First-principles data

Formula & Symmetry & Functional & Remark & Result \\
\hline
AgO$_8$V$_3$ & P2$_1$/m & HSE06 + spin-orbit coupling & - & undoped conductivity over relaxation time (best conducting, 900 K) 0.00012 ×10¹⁸ per Ω m s; undoped conductivity over relaxation time (second, 900 K) 1.6e-05 ×10¹⁸ per Ω m s; undoped conductivity over relaxation time (third, 900 K) 7.3e-06 ×10¹⁸ per Ω m s \\
K3BAs2 & C2/c & HSE06 + spin-orbit coupling & - & undoped conductivity over relaxation time (900 K) 2.1e-05 ×10¹⁸ per Ω m s \\
Ba$_5$SrTe$_6$ & C2/m & HSE06 + spin-orbit coupling & - & undoped conductivity over relaxation time (900 K) 3.1e-05 ×10¹⁸ per Ω m s \\
InLaS$_3$ & Pnma & r²SCAN + spin-orbit coupling & The undoped crystal's own electrons and holes change the coefficient by 10 μV/K or more up to 10¹⁸ per cm³ at 900 K, and the second set's often at heavier doping and lower temperature too. Those values hang on the gap, and on giving electrons and holes the same relaxation time. r2SCAN usually makes a gap too narrow. HSE06 gives these bands a gap of 1.79 eV & undoped conductivity over relaxation time (600 K) 2.8e-05 ×10¹⁸ per Ω m s \\
SrInAlTe4 & P4/nbm & HSE06 + spin-orbit coupling & - & undoped conductivity over relaxation time (a, 600 K) 1.9e-05 ×10¹⁸ per Ω m s; undoped conductivity over relaxation time (c, 600 K) 4.3e-05 ×10¹⁸ per Ω m s \\
O$_{11}$Zr$_6$ & Pmm2 & r²SCAN + spin-orbit coupling & The undoped crystal's own electrons and holes change the coefficient by 10 μV/K or more up to 10¹⁸ per cm³ at 600 K and up to 10¹⁹ at 900 K, and the second set's often at heavier doping and lower temperature too. Those values hang on the gap, and on giving electrons and holes the same relaxation time. r2SCAN usually makes a gap too narrow. HSE06 gives these bands a gap of 1.15 eV & undoped conductivity over relaxation time (300 K) 7.5e-06 ×10¹⁸ per Ω m s \\
CdO & P63mc & HSE06 + spin-orbit coupling & - & undoped conductivity over relaxation time (a, 600 K) 0.00032 ×10¹⁸ per Ω m s; undoped conductivity over relaxation time (a, 900 K) 0.017 ×10¹⁸ per Ω m s; undoped conductivity over relaxation time (c, 600 K) 0.00031 ×10¹⁸ per Ω m s; undoped conductivity over relaxation time (c, 900 K) 0.016 ×10¹⁸ per Ω m s \\
Bi$_4$Se$_3$Te$_3$ & R3m & HSE06 + spin-orbit coupling & - & undoped conductivity over relaxation time (c, 600 K) 0.20 ×10¹⁸ per Ω m s; undoped conductivity over relaxation time (c, 900 K) 0.50 ×10¹⁸ per Ω m s \\
As$_4$Se$_7$Sn & P-3m1 & HSE06 + spin-orbit coupling & - & undoped conductivity over relaxation time (c, 300 K) 8.4e-05 ×10¹⁸ per Ω m s; undoped conductivity over relaxation time (c, 600 K) 0.0098 ×10¹⁸ per Ω m s \\
K$_4$P$_2$Zn & R-3m & HSE06 + spin-orbit coupling & - & undoped conductivity over relaxation time (900 K) 0.00047 ×10¹⁸ per Ω m s \\
In2Se3 & P-3m1 & HSE06 + spin-orbit coupling & - & undoped conductivity over relaxation time (300 K) 7.7e-05 ×10¹⁸ per Ω m s \\
Mg$_4$Se$_3$Te & R3m & r²SCAN + spin-orbit coupling & - & undoped conductivity over relaxation time (900 K) 1.8e-05 ×10¹⁸ per Ω m s \\